Formula & Space group & Case & Functional & Remark & Result \\
\hline
monoclinic hafnium oxide & P2$_1$/c & sulfur incorporated on the oxygen sublattice complexed with lutetium incorporated on the hafnium sublattice & HSE & Lu_Hf–S_O(+7) may not be converged; a level of Lu_Hf–S_O may be missing; shallow levels aren't counted & highest stable charge 7 e \\
CaAu$_{0.75}$Cu$_{0.25}$In$_2$ & Cmcm & chemically disordered alloy & r²SCAN & - & mixing energy 2.0 meV/atom; interaction parameter 0.042 eV per shared site; density 7.73 g/cm³; volume above Vegard's law 0.1 % \\
LuNb0.9Ta0.1O4 & C2/c & random alloy & HSE & - & gaps to the conduction edge at other points (zone-boundary point k = (0, 1, 0)) 5.28 eV; gaps to the conduction edge at other points (near k = (0.01, 0.2, 0.35)) 5.30 eV; gaps to the conduction edge at other points (near k = (0.2, 1, −0.14)) 5.40 eV; gaps to the conduction edge at other points (near k = (0.59, 0, −0.61)) 5.59 eV \\
HfS2 & R-3m & Nb on Hf's site & HSE & - & transition level above valence band (+1/0) 1.02 eV; transition level below conduction band (+1/0) 0.76 eV; transition level above valence band (0/-1) 1.57 eV; transition level below conduction band (0/-1) 0.20 eV \\
AuNaO$_{14}$S$_4$ & P2$_1$/c & (010) surface, outermost layer O, subsurface O, S and 2 O & r²SCAN & - & outer atoms move out from slab middle (O) 0.12 Å \\
HgBeSe2 & Pna21 & Br on Se's site, site 4a at 0.05 0.6 0.67 & HSE & - & transition level above valence band (+1/0) 1.91 eV; transition level below conduction band (+1/0) 0.01 eV \\
CsCl-type ruthenium monosilicide & - & dilute Ni impurity & r²SCAN & it replaces Si & heat of solution at saturation -0.25 eV; change of volume -1.3 Å³ per solute atom; solute moment 0.9 μB \\
Cl$_3$I$_2$Ta & P$\bar{1}$ & iodine vacancy, 2i site at (0.5, 0.61, 0.35) & r2SCAN+rVV10 with HSE06 band edges & further charges may be stable & transition level above valence band (+1/0) 1.21 eV; transition level below conduction band (+1/0) 1.23 eV \\
CuMg2GaS4 & I-42m & Cu vacancy & DD-RSH-CAM & further charges may be stable & transition level above valence band (0/-1) 1.87 eV; transition level below conduction band (0/-1) 2.09 eV \\
ordered Hf$_{0.5}$Zr$_{0.5}$O$_2$ & Pc & titanium incorporated on the hafnium sublattice complexed with magnesium incorporated on the hafnium sublattice, ordered alloy & HSE & the host may rearrange around Mg_Hf–Ti_Hf(+2); the host may rearrange around Mg_Hf(+1); a lower state of Mg_Hf(+1) may be missing; the host may rearrange around Ti_Hf(+2) & binding energy (positive if they attract) (Fermi level at the host's own trapped hole's level) 0.22 eV \\
iridium diphosphide (IrP$_2$) & P2$_1$/c & carbon incorporated on the phosphorus sublattice, 4e (0.17, 0.12, 0.81) & r2SCAN with HSE06 band edges & - & transition level above valence band (0/-1) 0.02 eV; transition level below conduction band (0/-1) 1.15 eV \\
PdRhO2 & R-3m & (0001) surface, ending in Pd over O and, on the other side, ending in O over Rh & r²SCAN & - & mean surface energy 1.78 J/m²; mean tensile surface stress averaged over directions 0.9 N/m \\
wurtzite gallium nitride & - & cadmium incorporated on the gallium sublattice complexed with cadmium incorporated on the gallium sublattice & HSE & - & net spin moment (charge 0) 2 μB; net spin moment (charge -1) 1 μB; net spin moment (charge -2) 0 μB \\
NZr$_3$ & Cmme & (100) surface, outermost layer NZr3, subsurface NZr3 & r²SCAN & - & work function 3.5 eV \\
orthorhombic lanthanum scandate & Pnma & (010) surface, outermost layer half a layer of LaO, subsurface O & r²SCAN & - & filled surface states above valence top 0.23 eV; empty surface states below conduction bottom 0.85 eV; tensile surface stress averaged over directions 0.1 N/m \\
ZnTe & - & Cr migration by the interstitial mechanism, zinc-blende, charge +1, unpaired electrons: 5 & RPA+ on HSE06's orbitals & this method missed its lab check & migration barrier (in all three dimensions) 0.32 eV \\